Calculations on the ligand transfer O* + SF4 → O-SF3* + F*, which hands F to a top Co atom (originally bonded to 5 O) on adsorbate-free CoO(100) (periodic surface cell, 1.42 nm² in area) with r2SCAN+rVV10 (remark: not checked against measurements; includes a rearrangement of the surface) yield a reaction energy with the separated reactants as the zero of energy of -1.23 eV.
With ωB97M-V//r2SCAN+rVV10, we obtain for the ligand transfer F* + SiBr4 → Br* + SiFBr3, which hands Br to a top Hf atom (originally bonded to 6 F) on (100) HfF4 (periodic surface cell, 1.52 nm² in area) (remark: not checked against measurements; the product has a lower form) a ΔE from the most strongly bound state found to the isolated products of 1.00 eV.
With optB88-vdW//rev-vdW-DF2, we obtain for adsorbed cyclo[CH(SiI3)CHCHCHCH] → adsorbed cyclopentadienyl + adsorbed SiI3 on TiSi2(131) in the C54 structure, Si/Ti-terminated, axes a < b < c (remark: not checked against measurements) a reaction energy at infinite separation of the adsorbed species of -2.44 eV.
With rev-vdW-DF2//r2SCAN+rVV10, we obtain for the reaction Cl* + AlMe2* → AlMe2Cl (ligand's removal by a reducing agent's fragment; following AlMe2Cl → AlMe2* + Cl*; the grafted Al is bonded to two Al of the surface) on clean (111) surface of Al (slab model with a 1.10 nm² lateral cell) (remark: not checked against measurements) a reaction energy with products at infinite separation of 0.53 eV, a reaction energy with products still adsorbed of -0.37 eV and an energy needed to release the adsorbed product into the gas phase of 0.90 eV.
With r2SCAN on r2SCAN+rVV10 geometries, we obtain for the reaction Si-N + HCl → Si-Cl + H-N of one molecule with one Si-N bond in a-Hf2Si2O5N2 (lowest value found among bonds of this type) (remark: the same calculation in r2SCAN+rVV10 missed its lab check on reaction energies; a learned potential made the glass; the search is unsure in glasses with a metal) an overall reaction energy from the free gas molecule and guest-free glass to the product (negative if downhill) of -0.83 eV.
Calculations on the reaction Al(CH3)I2* → AlI2* + CH3* on Al/Cu-terminated η2-CuAl(001) (axes b < c < a) with rev-vdW-DF2 (remark: this method puts whole depositions too far uphill) yield a reaction energy at infinite separation of the adsorbed species of 0.18 eV.
Calculations on CCHCHC(C)C* dissociation into CCHCHCC* and C* on Ir(211) with 3.7 preadsorbed O atoms per nm² (slab area 1.09 × 10⁻¹⁴ cm² per cell) with r2SCAN+rVV10//rev-vdW-DF2 (remark: not checked against measurements) yield a reaction energy at infinite separation of the adsorbed species of -0.11 eV.
With rev-vdW-DF2, we obtain for the reaction N2H4* → NH2NH* + H* on Mo(110) precovered with 6.2 I per nm² (1.12 nm² cell) (remark: not checked against measurements) a reaction energy at infinite separation of the adsorbed species of -0.99 eV.